At the rev-vdW-DF2 level, RuF on O-precovered Ru(0001) (11.8 O/nm²) (cell cross-section 1.02 nm^2) shows a shortest bond from adsorbate Ru to surface Ru of 2.52 Å and a Ru-F bond length within the adsorbate of 1.85 Å.